First-principles data

- SnBr2 (space group P-3m1): r2SCAN+rVV10 heat of formation -0.8 eV/atom; vs experiment: SnBr2 (Pnma): formation enthalpy -63.6 kcal/mol (single crystal, 298 K)
- potassium hexafluorophosphate (KPF6) (space group Fm-3m): PBE density 1.89 g/cm³, energy of cohesion 4.19 eV/atom; vs experiment: KPF6 (phase not stated): density 2.55 g/cm³ (298 K)